Relaxed structures from a DFT study of the Ga vacancy at the Sb core of the 30° Shockley partial in GaSb (F-43m)

They can include metastable forms and reference structures, such as a clean host or a free molecule. Learned potentials proposed many of the starting structures, and made any amorphous part.

The defect in the dipole's cell (Ga287Sb288, charge -2, net moment 1 μB), relaxed in r2SCAN:
575
Lattice="23.1983 -21.2788 1.0439 21.9976 21.2788 -0.9209 0 0 17.3492" pbc="T T T"
Sb 13.515 10.172 -0.403
Ga 16.038 11.048 -0.26
Ga 31.069 11.068 -0.305
Sb 18.576 6.612 -0.218
Sb 26.119 6.621 -0.168
Ga 21.087 7.494 -0.174
Ga 28.614 7.503 -0.221
Sb 21.077 10.155 -0.182
Sb 28.587 10.154 -0.222
Ga 23.584 11.041 -0.171
Sb 16.072 13.715 -0.225
Ga 26.098 14.592 -0.156
Ga 26.185 3.968 -0.112
Sb 23.597 13.7 -0.129
Ga 18.595 14.594 -0.146
Sb 26.138 17.247 -0.071
Sb 18.665 17.253 -0.054
Ga 21.19 18.153 -0.022
Ga 29.061 -3.094 0.257
Sb 34.229 -3.873 0.428
Ga 14.041 -3.142 0.35
Ga 11.605 -6.822 0.517
Ga 34.212 -6.561 0.527
Sb 11.628 -4.222 0.533
Sb 9.076 -7.584 0.655
Ga 6.63 -3.118 0.792
Ga 36.776 -3.035 0.927
Sb 6.685 -0.446 0.947
Ga 4.244 0.477 1.052
Sb 44.607 -0.458 1.186
Ga 42.13 0.445 1.249
Sb 4.578 3.12 1.305
Sb 36.939 -0.389 1.409
Ga 7.142 3.978 1.36
Sb 7.189 6.642 1.471
Ga 37.316 4.058 1.624
Sb 37.354 6.696 1.662
Ga 9.733 7.481 1.656
Ga 12.257 11.092 1.737
Sb 12.336 2.993 1.774
Sb 34.83 3.222 1.826
Sb 14.795 6.609 1.836
Ga 32.356 7.566 1.802
Sb 32.339 10.203 1.834
Ga 14.831 3.937 1.906
Sb 29.881 6.636 1.937
Ga 17.308 7.499 1.938
Sb 17.304 10.164 1.923
Sb 19.904 3.079 2.037
Ga 29.938 3.981 2.002
Sb 22.355 6.614 2.004
Ga 24.858 7.496 2.001
Sb 24.834 10.151 1.994
Ga 19.819 11.045 1.983
Ga 27.333 11.033 1.956
Sb 19.842 13.706 2.026
Sb 27.33 13.683 1.995
Ga 22.353 14.594 2.05
Sb 10.349 -0.704 2.113
Sb 32.519 -0.432 2.127
Sb 27.453 3.089 2.059
Ga 22.41 3.957 2.061
Sb 22.41 17.252 2.141
Ga 24.92 18.152 2.123
Sb 17.524 -0.458 2.221
Sb 25.12 -0.455 2.199
Ga 20.029 0.427 2.206
Ga 27.611 0.435 2.159
Ga 22.773 -17.268 2.349
Ga 12.75 0.376 2.254
Sb 20.267 -18.167 2.383
Sb 22.839 -14.612 2.429
Ga 25.353 -13.729 2.437
Ga 22.828 -6.641 2.436
Sb 22.764 -3.987 2.362
Ga 17.738 -3.103 2.389
Ga 25.265 -3.107 2.366
Ga 17.85 -13.706 2.497
Sb 17.853 -11.059 2.524
Sb 25.373 -11.069 2.469
Ga 20.352 -10.176 2.473
Ga 27.89 -10.189 2.512
Sb 20.327 -7.524 2.454
Sb 27.878 -7.528 2.486
Sb 15.273 -4.032 2.51
Sb 30.351 -3.976 2.47
Ga 32.861 -3.05 2.524
Ga 15.316 -6.674 2.552
Ga 30.394 -6.637 2.567
Sb 32.945 -11.108 2.669
Ga 12.848 -10.22 2.672
Sb 12.833 -7.584 2.708
Sb 35.478 -7.503 2.731
Ga 10.35 -3.291 2.654
Ga 34.81 0.709 2.659
Ga 7.824 -6.717 2.843
Sb 7.846 -4.08 2.909
Ga 38.011 -6.655 2.976
Ga 8.106 0.437 3.042
Sb 38.069 -3.992 3.069
Ga 40.619 -3.127 3.168
Sb 3.066 -0.458 3.227
Ga 0.592 0.453 3.291
Sb 40.894 -0.471 3.403
Ga 38.427 0.396 3.506
Sb 8.433 3.062 3.528
Sb 38.539 3.088 3.735
Ga 11.017 3.857 3.881
Sb 10.994 6.557 3.869
Ga 36.111 7.561 3.853
Sb 13.515 10.171 3.936
Ga 33.622 4.173 3.987
Sb 33.587 6.779 3.984
Ga 13.512 7.486 3.981
Ga 31.092 11.056 4.031
Sb 16.133 3.078 4.13
Sb 18.585 6.621 4.126
Ga 28.626 7.516 4.112
Sb 28.595 10.166 4.114
Ga 16.036 11.054 4.079
Sb 16.061 13.724 4.117
Sb 23.694 3.084 4.241
Sb 31.203 3.094 4.155
Ga 18.643 3.961 4.196
Ga 26.187 3.966 4.221
Sb 26.131 6.622 4.166
Ga 21.095 7.501 4.167
Sb 21.081 10.16 4.155
Ga 23.588 11.046 4.167
Sb 23.604 13.704 4.207
Ga 18.586 14.594 4.199
Ga 26.109 14.593 4.182
Ga 31.272 0.413 4.305
Sb 18.645 17.254 4.298
Sb 26.163 17.252 4.263
Ga 21.166 18.151 4.324
Sb 21.36 -0.452 4.365
Sb 28.801 -0.452 4.383
Ga 16.289 0.431 4.409
Ga 23.851 0.432 4.352
Sb 24.005 -18.162 4.512
Ga 26.53 -17.266 4.524
Ga 21.501 -3.103 4.521
Ga 19.024 -17.272 4.572
Sb 19.085 -14.615 4.646
Sb 26.603 -14.607 4.611
Ga 21.587 -13.726 4.606
Sb 21.601 -11.069 4.638
Ga 24.108 -10.184 4.633
Sb 24.089 -7.528 4.613
Ga 26.598 -6.65 4.639
Ga 19.074 -6.643 4.625
Sb 19.013 -3.992 4.555
Sb 26.541 -3.994 4.558
Ga 29.045 -3.096 4.599
Sb 13.799 -0.483 4.56
Ga 29.131 -13.73 4.672
Sb 29.161 -11.063 4.696
Ga 16.608 -10.186 4.71
Sb 16.585 -7.542 4.704
Ga 14.016 -3.127 4.667
Sb 14.119 -11.087 4.806
Ga 31.69 -10.183 4.81
Sb 31.699 -7.502 4.759
Sb 34.248 -3.877 4.762
Ga 11.557 -6.658 4.872
Ga 34.22 -6.564 4.859
Sb 11.532 -3.997 4.9
Sb 9.076 -7.577 4.993
Ga 6.678 -3.147 5.123
Ga 36.819 -3.079 5.243
Sb 6.908 -0.48 5.25
Ga 34.898 0.702 5.173
Ga 4.418 0.451 5.358
Sb 44.521 -0.459 5.561
Ga 42.042 0.447 5.638
Sb 4.602 3.111 5.633
Sb 37.184 -0.46 5.691
Ga 7.152 3.975 5.692
Sb 7.196 6.643 5.799
Ga 37.343 4.063 5.921
Sb 37.364 6.699 5.999
Ga 9.734 7.488 6.003
Sb 34.872 3.2 6.076
Ga 12.257 11.096 6.076
Sb 12.315 3.018 6.172
Sb 14.791 6.61 6.187
Ga 32.35 7.577 6.188
Sb 32.34 10.212 6.196
Ga 14.842 3.936 6.273
Ga 29.928 3.986 6.301
Sb 22.368 6.623 6.342
Sb 29.875 6.641 6.277
Ga 17.31 7.498 6.28
Ga 24.869 7.502 6.335
Sb 17.304 10.163 6.259
Sb 24.839 10.156 6.331
Ga 19.821 11.042 6.321
Ga 27.338 11.035 6.296
Sb 27.332 13.685 6.339
Sb 32.742 -0.374 6.407
Sb 19.936 3.088 6.385
Sb 27.445 3.089 6.399
Ga 22.433 3.967 6.403
Sb 19.846 13.702 6.36
Ga 22.357 14.593 6.384
Sb 17.646 -0.458 6.54
Ga 20.119 0.438 6.525
Ga 27.56 0.435 6.539
Sb 22.419 17.251 6.469
Ga 24.928 18.156 6.45
Sb 25.081 -0.457 6.559
Sb 20.25 -18.166 6.727
Ga 22.76 -17.267 6.692
Sb 22.764 -3.989 6.705
Ga 17.756 -3.109 6.718
Ga 25.262 -3.108 6.706
Sb 22.831 -14.61 6.769
Ga 17.858 -13.707 6.832
Ga 25.344 -13.719 6.777
Sb 25.372 -11.06 6.806
Ga 20.355 -10.176 6.813
Sb 20.327 -7.525 6.798
Sb 27.887 -7.515 6.822
Ga 22.826 -6.643 6.777
Sb 15.277 -4.012 6.824
Sb 30.373 -3.952 6.799
Ga 32.889 -3.011 6.845
Ga 12.585 0.417 6.779
Sb 17.858 -11.061 6.869
Ga 27.89 -10.178 6.852
Ga 15.326 -6.662 6.875
Ga 30.406 -6.617 6.895
Sb 32.945 -11.104 7.007
Ga 12.852 -10.222 6.977
Sb 12.844 -7.586 6.983
Sb 35.473 -7.5 7.072
Ga 7.827 -6.72 7.188
Ga 10.323 -3.256 7.175
Ga 38.004 -6.65 7.328
Sb 7.829 -4.081 7.283
Sb 38.049 -3.985 7.437
Ga 40.595 -3.115 7.521
Sb 3.113 -0.452 7.502
Ga 7.955 0.477 7.527
Ga 0.64 0.455 7.575
Sb 10.31 -0.663 7.782
Sb 40.774 -0.451 7.801
Ga 38.286 0.484 7.944
Sb 8.404 3.094 7.888
Sb 38.512 3.143 8.087
Sb 10.984 6.576 8.219
Ga 36.108 7.571 8.189
Ga 11.002 3.881 8.282
Ga 33.637 4.012 8.298
Sb 33.623 6.669 8.31
Ga 13.508 7.497 8.329
Sb 13.516 10.179 8.273
Ga 16.041 11.052 8.417
Ga 31.077 11.075 8.372
Ga 31.396 0.48 8.55
Sb 16.159 3.084 8.482
Sb 31.169 3.124 8.482
Ga 18.658 3.976 8.534
Sb 18.598 6.634 8.466
Sb 26.124 6.625 8.508
Ga 21.106 7.509 8.504
Ga 28.619 7.508 8.455
Sb 21.085 10.166 8.494
Sb 28.593 10.16 8.454
Ga 23.591 11.048 8.505
Sb 16.072 13.718 8.45
Sb 23.599 13.705 8.547
Ga 18.596 14.596 8.531
Ga 26.101 14.593 8.522
Sb 23.698 3.084 8.587
Ga 26.19 3.972 8.563
Sb 26.136 17.248 8.604
Sb 18.666 17.255 8.623
Sb 21.339 -0.451 8.735
Sb 28.902 -0.443 8.681
Ga 16.461 0.442 8.714
Ga 23.823 0.43 8.715
Ga 21.191 18.154 8.657
Sb 24.016 -18.161 8.84
Ga 19.021 -17.269 8.919
Ga 26.54 -17.265 8.852
Sb 26.605 -14.607 8.938
Ga 21.585 -13.724 8.948
Sb 19.005 -3.991 8.899
Sb 26.55 -3.984 8.895
Ga 21.494 -3.103 8.861
Ga 29.061 -3.093 8.931
Sb 14.017 -0.464 8.856
Sb 19.082 -14.612 8.989
Ga 29.133 -13.736 9.006
Sb 21.605 -11.067 8.977
Sb 29.16 -11.066 9.029
Ga 16.596 -10.18 9.046
Ga 24.112 -10.181 8.973
Sb 16.568 -7.531 9.045
Sb 24.096 -7.524 8.951
Ga 19.063 -6.642 8.965
Ga 26.607 -6.642 8.975
Ga 14.052 -3.127 9.006
Sb 14.096 -11.06 9.149
Ga 31.683 -10.17 9.142
Sb 31.691 -7.493 9.094
Sb 34.228 -3.872 9.101
Ga 11.62 -6.81 9.199
Ga 34.212 -6.559 9.199
Sb 11.639 -4.199 9.225
Sb 9.087 -7.574 9.332
Ga 6.628 -3.123 9.473
Ga 36.776 -3.034 9.602
Sb 6.68 -0.447 9.646
Ga 4.241 0.48 9.737
Sb 44.608 -0.458 9.87
Ga 42.131 0.445 9.929
Sb 4.578 3.125 9.979
Sb 36.937 -0.389 10.083
Ga 7.14 3.984 10.061
Sb 7.185 6.652 10.144
Ga 37.316 4.057 10.299
Sb 37.355 6.695 10.338
Ga 9.718 7.524 10.34
Ga 12.257 11.103 10.413
Sb 12.344 3.032 10.52
Sb 34.83 3.222 10.501
Sb 14.804 6.628 10.522
Ga 32.358 7.574 10.479
Sb 32.343 10.213 10.513
Ga 14.848 3.959 10.615
Sb 29.884 6.64 10.614
Ga 17.317 7.512 10.619
Sb 17.31 10.175 10.6
Ga 27.342 11.045 10.632
Sb 10.428 -0.65 10.712
Sb 19.928 3.09 10.732
Sb 27.455 3.091 10.736
Ga 22.426 3.969 10.743
Ga 29.94 3.984 10.678
Sb 22.367 6.625 10.683
Ga 24.867 7.506 10.678
Sb 24.843 10.161 10.67
Ga 19.825 11.053 10.66
Sb 19.846 13.713 10.703
Sb 27.342 13.695 10.67
Ga 22.358 14.599 10.727
Sb 32.516 -0.432 10.801
Ga 27.612 0.436 10.837
Sb 22.418 17.256 10.819
Ga 24.929 18.157 10.803
Sb 25.122 -0.453 10.879
Sb 17.611 -0.448 10.943
Ga 20.086 0.439 10.901
Ga 22.771 -17.268 11.025
Sb 22.765 -3.986 11.041
Ga 25.266 -3.105 11.043
Sb 20.267 -18.168 11.059
Sb 22.838 -14.612 11.105
Ga 25.352 -13.727 11.115
Sb 25.372 -11.068 11.144
Ga 20.353 -10.175 11.148
Sb 20.328 -7.523 11.132
Ga 22.829 -6.64 11.111
Sb 30.35 -3.975 11.144
Ga 17.747 -3.099 11.061
Ga 12.833 0.428 11.054
Ga 17.851 -13.707 11.172
Sb 17.855 -11.059 11.201
Ga 27.889 -10.187 11.189
Sb 27.878 -7.526 11.161
Ga 15.316 -6.636 11.222
Ga 30.393 -6.636 11.24
Sb 15.268 -3.987 11.192
Ga 32.861 -3.05 11.198
Sb 32.938 -11.078 11.337
Ga 10.366 -3.233 11.345
Ga 34.808 0.708 11.333
Ga 12.85 -10.199 11.351
Sb 12.837 -7.557 11.397
Sb 35.479 -7.495 11.404
Ga 7.838 -6.699 11.521
Sb 7.867 -4.06 11.585
Ga 38.012 -6.651 11.652
Sb 38.069 -3.99 11.744
Ga 8.163 0.468 11.698
Ga 40.619 -3.126 11.844
Sb 3.082 -0.455 11.917
Ga 0.603 0.453 11.973
Sb 40.892 -0.471 12.08
Ga 38.425 0.396 12.181
Sb 8.477 3.095 12.197
Sb 38.54 3.088 12.41
Sb 10.986 6.612 12.524
Ga 36.111 7.566 12.526
Sb 13.519 10.188 12.609
Ga 11.06 3.936 12.659
Ga 33.622 4.174 12.661
Sb 33.588 6.781 12.658
Ga 13.507 7.508 12.661
Ga 31.097 11.077 12.708
Sb 16.125 3.071 12.823
Sb 31.204 3.095 12.83
Sb 18.587 6.625 12.804
Sb 26.135 6.628 12.843
Ga 21.095 7.507 12.843
Ga 28.629 7.526 12.789
Sb 21.085 10.165 12.831
Sb 28.602 10.178 12.79
Ga 16.038 11.064 12.756
Ga 23.592 11.053 12.842
Sb 16.064 13.731 12.793
Sb 23.7 3.087 12.923
Ga 18.625 3.965 12.874
Ga 26.191 3.971 12.899
Sb 23.613 13.711 12.882
Ga 18.588 14.598 12.875
Ga 26.12 14.604 12.858
Sb 26.186 17.263 12.939
Ga 16.204 0.4 13.041
Ga 23.859 0.434 13.041
Ga 31.271 0.413 12.981
Sb 18.648 17.257 12.974
Ga 21.17 18.153 13
Sb 28.801 -0.452 13.06
Sb 21.374 -0.45 13.066
Sb 24.007 -18.16 13.186
Ga 19.024 -17.271 13.247
Ga 26.532 -17.265 13.202
Sb 19.006 -3.987 13.237
Sb 26.54 -3.994 13.235
Ga 21.495 -3.102 13.198
Sb 19.086 -14.614 13.321
Sb 26.605 -14.606 13.286
Ga 21.587 -13.724 13.283
Sb 21.601 -11.067 13.314
Ga 24.109 -10.183 13.31
Sb 24.088 -7.527 13.29
Ga 19.071 -6.636 13.3
Ga 26.598 -6.65 13.315
Ga 29.046 -3.098 13.276
Ga 14.037 -2.955 13.328
Ga 29.134 -13.729 13.353
Sb 29.161 -11.062 13.371
Ga 16.606 -10.173 13.38
Sb 16.58 -7.528 13.373
Sb 31.698 -7.497 13.435
Sb 34.247 -3.875 13.437
Sb 14.12 -11.081 13.48
Ga 31.687 -10.175 13.489
Ga 34.22 -6.562 13.535
Sb 13.707 -0.323 13.465
Ga 11.557 -6.585 13.551
Sb 11.563 -3.915 13.597
Sb 9.09 -7.553 13.672
Ga 6.704 -3.125 13.804
Ga 34.897 0.702 13.847
Ga 36.818 -3.078 13.918
Sb 6.988 -0.466 13.93
Ga 4.474 0.451 14.036
Sb 44.522 -0.458 14.235
Ga 42.042 0.449 14.312
Sb 4.611 3.113 14.304
Sb 37.182 -0.459 14.366
Ga 7.162 3.963 14.363
Sb 7.206 6.636 14.472
Ga 37.343 4.063 14.595
Sb 12.245 2.743 14.743
Sb 34.872 3.201 14.749
Sb 37.364 6.7 14.671
Ga 9.741 7.5 14.678
Sb 14.769 6.576 14.849
Ga 12.257 11.1 14.752
Ga 14.669 3.887 14.9
Ga 17.282 7.483 14.95
Ga 32.35 7.581 14.861
Sb 17.298 10.153 14.932
Sb 32.339 10.215 14.869
Ga 29.93 3.987 14.977
Sb 22.366 6.622 15.016
Sb 29.876 6.642 14.951
Ga 24.867 7.506 15.01
Sb 24.844 10.162 15.005
Ga 19.814 11.038 14.995
Ga 27.344 11.05 14.97
Sb 19.846 13.7 15.035
Sb 27.348 13.704 15.014
Sb 32.743 -0.375 15.082
Sb 19.921 3.084 15.058
Sb 27.447 3.089 15.075
Ga 22.421 3.965 15.078
Ga 22.358 14.593 15.058
Sb 22.424 17.252 15.142
Ga 24.936 18.158 15.122
Sb 17.594 -0.454 15.196
Sb 25.085 -0.458 15.244
Ga 20.076 0.431 15.205
Ga 27.563 0.435 15.219
Sb 20.252 -18.164 15.402
Ga 22.763 -17.266 15.367
Sb 22.833 -14.609 15.444
Sb 22.759 -3.988 15.382
Ga 17.724 -3.1 15.393
Ga 25.259 -3.109 15.383
Ga 17.857 -13.702 15.504
Ga 25.347 -13.72 15.453
Sb 17.855 -11.055 15.539
Sb 25.374 -11.061 15.481
Ga 20.353 -10.172 15.488
Ga 27.893 -10.18 15.529
Sb 20.323 -7.521 15.474
Sb 27.888 -7.517 15.498
Ga 15.318 -6.639 15.541
Ga 22.824 -6.642 15.453
Sb 15.246 -3.998 15.48
Sb 30.374 -3.954 15.476
Ga 32.89 -3.012 15.521
Ga 12.849 -10.209 15.645
Sb 12.839 -7.573 15.647
Ga 30.407 -6.62 15.575
Sb 32.944 -11.095 15.684
Sb 35.473 -7.497 15.748
Ga 7.845 -6.677 15.862
Ga 10.357 -3.097 15.878
Ga 38.004 -6.648 16.003
Sb 7.879 -4.033 15.963
Sb 38.049 -3.984 16.112
Ga 40.594 -3.114 16.195
Sb 3.127 -0.45 16.163
Ga 8.09 0.437 16.226
Ga 0.649 0.456 16.243
Sb 40.772 -0.45 16.474
Sb 10.554 -0.519 16.575
Ga 38.285 0.485 16.618
Sb 8.412 3.082 16.554
Sb 38.512 3.144 16.761
Ga 11.037 3.841 16.796
Sb 10.992 6.547 16.876
Ga 36.108 7.571 16.86
Ga 33.637 4.011 16.972
Sb 33.623 6.668 16.982
Ga 13.501 7.488 16.985
Sb 16.089 3.059 17.098
Ga 31.399 0.48 17.225
Sb 31.17 3.123 17.156
Ga 18.601 3.947 17.193
Ga 16.283 0.405 17.327
Sb 23.691 3.081 17.259
Sb 13.801 -0.544 17.367
Sb 21.318 -0.454 17.406
Sb 28.906 -0.444 17.357
Ga 23.807 0.428 17.391
Sb 24.02 -18.16 17.514
Ga 26.546 -17.268 17.524
Ga 21.481 -3.105 17.536
Ga 19.021 -17.267 17.592
Sb 26.61 -14.609 17.613
Ga 21.585 -13.723 17.622
Ga 24.112 -10.181 17.648
Sb 24.096 -7.524 17.625
Ga 19.056 -6.639 17.641
Ga 26.607 -6.643 17.65
Sb 18.99 -3.987 17.568
Sb 26.551 -3.985 17.569
Sb 19.081 -14.61 17.661
Ga 29.142 -13.743 17.676
Sb 21.605 -11.066 17.651
Sb 29.163 -11.071 17.706
Ga 16.593 -10.179 17.717
Sb 16.562 -7.531 17.709
Sb 14.094 -11.061 17.814
Ga 31.687 -10.179 17.825
Sb 31.693 -7.499 17.775
